Compound	Symmetry	System	Method	Remark	Net spin moment (charge -4) [μB]
polar orthorhombic HfO2	Pca2_1	defect pair of a titanium dopant on a hafnium site and a silicon dopant on a hafnium site	hybrid DFT (HSE06)	Si_Hf–Ti_Hf(-4) may not be converged	2